Computed values

Formula; Case; Functional; Total magnetic moment change ΔM upon vacancy formation [μB]
warwickite MgGaO(BO3); neutral V_O; r²SCAN; 0.00